Computed values

With PBEsol ΔSCF on HSE06 geometries, we obtain for a Hf atom (bonded to 6 O at 2.02 to 2.64 Å and 1 Si at 2.69 Å; 1.9 Å from the defect's centre; 1.1 Å into the monoclinic HfO2 from the interface) at an O vacancy (charge -1; spin moment 1 μB; 0.6 Å into the amorphous SiO2 from the interface) in a stack of interface model of monoclinic HfO$_{2}$(001) on a-SiO$_{2}$ (remark: atoms' shifts narrowly missed their lab check; one small model of the interface; the mean of any spin-split line; the frozen core made Hf's shifts 21% too large in test molecules) a ΔBE (Hf 4f, same atom, with defect minus without) of -1.56 eV.
Calculations on a Hf atom (bonded to 6 O at 1.95 to 2.34 Å; 2.5 Å from the defect's centre; 0.6 Å into the amorphous HfO2 from the SiO2/HfO2 interface nearest the channel's upper face) at an O vacancy (charge +2; 1.6 Å into the amorphous HfO2 from the SiO2/HfO2 interface nearest the channel's upper face) in a stack of HfO$_{2}$/SiO$_{2}$ (IL)/Si(001) with r2SCAN ΔSCF on HSE06 geometries (remark: atoms' shifts narrowly missed their lab check; one small model of the interface; includes a wider rearrangement of the stack; atoms move off their sites; the defect has rebonded away from its first site; a final state kept from drawing electrons into an empty level; the frozen core made Hf's shifts 21% too large in test molecules) yield a ΔBE(Hf 4f) vs. the interior mean of defect-free amorphous HfO$_{2}$ of 0.10 eV.
Calculations on a Hf atom (bonded to 5 O at 1.99 to 2.18 Å and 1 Zn at 3.06 Å; 2.0 Å from the defect's centre; at the interface) at an O vacancy (charge 0; 0.1 Å into the amorphous HfO2 from the interface) in a stack of amorphous HfO2 on amorphous In3GaZn2O8 with PBEsol ΔSCF on HSE06 geometries (remark: atoms' shifts narrowly missed their lab check; one small model of the interface; the frozen core made Hf's shifts 21% too large in test molecules) yield a ΔBE(Hf 4f) vs. the interior mean of defect-free amorphous HfO$_{2}$ of -0.24 eV, an initial-state (IS) core-level shift ΔE$_{IS}$ of Hf 4f, with the mean binding energy inside the defect-free amorphous HfO$_{2}$ taken as zero of 0.15 eV and a Hf 4f CLS, screening part (ref. mean line inside defect-free a-HfO$_{2}$) of -0.39 eV.
With PBEsol ΔSCF on HSE06 geometries, we obtain for a Hf atom (bonded to 6 O at 1.97 to 2.51 Å; 2.6 Å from the defect's centre; 0.7 Å into the amorphous Hf0.5Zr0.5O2 from the interface) at an O vacancy (charge +2; 2.7 Å into the amorphous Hf0.5Zr0.5O2 from the interface) in a stack of a-Hf$_{0.5}$Zr$_{0.5}$O$_{2}$-coated a-SiO$_{2}$ (remark: atoms' shifts narrowly missed their lab check; one small model of the interface; includes a wider rearrangement of the stack; atoms move off their sites; the frozen core made Hf's shifts 21% too large in test molecules) a ΔBE (Hf 4f, same atom, with defect minus without) of 0.90 eV, a contribution of initial-state effects to the hafnium 4f XPS shift compared with the same atom without the defect of 0.95 eV and a final-state contribution to the Hf 4f core-level shift relative to the same atom without the defect of -0.05 eV.